Calculated properties

the gas-phase dissociative ionization e⁻ + C2F5I → CF3CFI⁺ + F + 2 e⁻, parent molecule: pentafluoroiodoethane / ωB97M-V//ωB97X-D3(BJ) / 0 K thermochemical threshold energy: 13.47 eV
the gas-phase dissociative ionization e⁻ + SiH3(dmae) → SiH3⁺ + dmae + 2 e⁻, dmae: 2-dimethylaminoethoxo / ωB97M-V//ωB97X-D3(BJ) (remark: not checked against measurements) / 0 K thermochemical threshold energy: 12.72 eV